Computed values

Task: estimate the r²SCAN result for ThGe2 (Cmmm).
Answer: mean ε2 over 800–2500 nm (interband only, no Drude term) 43

Q: What does r²SCAN give for Ag2RhCa4 (R-3m)?
A: The mean ε2 over 800–2500 nm (interband only, no Drude term) is 42.

Task: estimate the r2SCAN+rVV10 result for MoNb2S6 (C2/m).
Answer: mean ε2 over 800–2500 nm (interband only, no Drude term) 8.9

Q: What does r²SCAN give for YRuGe (I4/mmm)?
A: The mean ε2 over 800–2500 nm (interband only, no Drude term) is 21.

Q: What does r²SCAN give for Ti5MoIr4 (P4/mmm)?
A: The mean ε2 over 800–2500 nm (interband only, no Drude term) is 39.

Q: What does r²SCAN give for AgMgLaGe2 (I-4m2)?
A: The mean ε2 over 800–2500 nm (interband only, no Drude term) is 19.

Task: estimate the r²SCAN result for Pt4Pd5Nb2Hf (I4/mmm).
Answer: mean ε2 over 800–2500 nm (interband only, no Drude term) 22

Q: What does r2SCAN+rVV10 give for La4AuAsSe2 (P2/m)?
A: The mean ε2 over 800–2500 nm (interband only, no Drude term) is 21.

Q: What does r²SCAN give for SnV8Ta3 (P3m1)?
A: The mean ε2 over 800–2500 nm (interband only, no Drude term) is 54.

Q: What does r²SCAN give for Cu2ScSe3 (C2/m)?
A: The mean ε2 over 800–2500 nm (interband only, no Drude term) is 7.6.

Task: estimate the r²SCAN result for YNi4P3 (P4/mmm).
Answer: mean ε2 over 800–2500 nm (interband only, no Drude term) 19

Task: estimate the r²SCAN result for Sn2Au (I4/mcm).
Answer: mean ε2 over 800–2500 nm (interband only, no Drude term) 66

Task: estimate the r²SCAN result for Ga4Zn5Mg2 (Immm).
Answer: mean ε2 over 800–2500 nm (interband only, no Drude term) 80

Q: What does r²SCAN give for RhMgPr (Pnma)?
A: The mean ε2 over 800–2500 nm (interband only, no Drude term) is 37.

Q: What does r²SCAN give for IrY3O (Cmcm)?
A: The mean ε2 over 800–2500 nm (interband only, no Drude term) is 26.

Q: What does r²SCAN give for ThRh2Cd (P4/mmm)?
A: The mean ε2 over 800–2500 nm (interband only, no Drude term) is 21.